LAK on r2SCAN geometries run on low-density a-InGaZnO4 (ρ = 5.24 g/cm³), In atom (with a share of the trapped electrons; neighbours O at 2.16, 2.21, 2.29 and 2.62 Å; nearest metal Zn at 3.09 Å; 3.19 Å from the defect) at an O vacancy holding one H (charge -1; as H on metal; the missing O was bonded to 1 In, 1 Ga and 1 Zn; nearest metals Ga at 1.7 Å, Zn at 1.9 Å, Zn at 2.9 Å, In at 3.2 Å and In at 3.6 Å) (remark: such values missed their lab check, which had only other elements; a learned potential made the glass; it may ionize in a larger cell; metals trap two of the electrons, and in HSE06 such forms are almost never as stable as charge +1) finished: quadrupole coupling C_Q of ¹¹⁵In = -138 MHz, field-gradient asymmetry η = 0.54